Calculated properties

## RePt₂ (#194)
r2SCAN results
heat of formation: -0.1 eV atom⁻¹

## ZrAl₄C₄ (#164)
r2SCAN+rVV10 results
net spin moment: 0.0 μB per atom

## Li₂SnSe₃ (#9)
r2SCAN+rVV10, an upper bound results
potential well depth ΔE of the polar state: 24.2 meV atom⁻¹
polarisation switching energy barrier E_b: 65.9 meV atom⁻¹

## calcite-type gallium orthoborate (#167)
r2SCAN results
remark: without LO-TO splitting
highest Γ-point phonon frequency: 1251 cm^-1

## Hg3Cd (P63/mmc)
r2SCAN+rVV10 results
net spin moment: 0.0 μB per atom

## NaLi2Br3 (Cc)
r2SCAN, for one domain at 0 K results
magnitude of d_33 along [001]: 12.8 pC/N

## Rb2NaTlF6 (Fm-3m)
r2SCAN+rVV10 results
volume: 17 Å³/atom

## SrIr₂As₂ (#139)
r2SCAN results
ω_max(Γ) without LO-TO splitting: 267 cm^-1
lowest optic-mode frequency ω_opt,min: 85 cm^-1
vibrational frequency of strontium moving in phase with its own copies: 86 cm^-1